Computed values

We ran PBEsol on ZrCo2 in Fd-3m and found that its DOS near E_F (about ±0.2 eV) is 1.233 states/eV per atom.
When fluorite-type Al2Cu (initial space group I4/mmm) is calculated with LDA, the DOS near E_F (about ±0.2 eV) is 0.277 states/eV per atom, the avg. Fermi velocity v_F is 11.53 10⁵ m/s and the relative total energy (Fm-3m phase taken as zero) is -0.93 meV/atom.